When Th6Pt4Sn3 (I4/mcm) is calculated with r2SCAN meta-GGA, the crystal density is 12.38 g/cm³, the decomposition energy (negative if stable) is 53 meV per atom, the cohesion energy is 6.28 eV per atom and the density of states at the Fermi level is 0.72 per eV per atom.